r²SCAN on HSE06 geometries gives Zn on Al's site next to Zn on Al's site in wurtzite AlN in P63mc (charge -1, spin 1/2, about Cs symmetry, nucleus: N with 2 Al at 1.86 Å and 2 Zn at 2.03 to 2.10 Å, with the most spin) a ¹⁴N nuclear quadrupole coupling constant of 4.67 MHz and a site spin magnetisation (Voronoi-cell integration) of 0.507 electrons.

r²SCAN on HSE06 geometries gives Ge on Ga's site next to a vacancy of N in wurtzite GaN in P63mc (charge +1, spin 1/2, about C3v symmetry, nucleus: N with 4 Ga at 1.94 to 1.96 Å, 4.56 Å from the atom with the most spin, mean of 6 alike) a ¹⁴N nuclear quadrupole coupling constant of -0.06 MHz and a site spin magnetisation (Voronoi-cell integration) of 0.004 electrons.

r²SCAN on HSE06 geometries predicts that Be on B's site next to Be on B's site in BN in F-43m (charge -1, spin 1/2, about C2v symmetry, nucleus: N with 4 B at 1.56 to 1.58 Å, 5.11 Å from the atom with the most spin, mean of 2 alike) has a ¹⁴N nuclear quadrupole coupling constant of 0.08 MHz and a site spin magnetisation (Voronoi-cell integration) of 0.020 electrons.